Simulation summary

| Formula | Symmetry | Case | Functional | Remark | Result |
|---|---|---|---|---|---|
| RuTi | No. 221 | neutral Ru monovacancy, rich limits from the elemental reference phases or the onset of spontaneous vacancy formation, neglecting secondary compound phases | r²SCAN | not checked against measurements | formation energy under Ru-rich conditions 2.89 eV; formation energy under Ti-rich conditions 1.19 eV |
| C2H5/Ru(10-15) | - | - | RPBE//rev-vdW-DF2 | the same calculation in rev-vdW-DF2 missed its lab check | formation energy (reference species: CH4(g), H2(g)) 1.29 eV |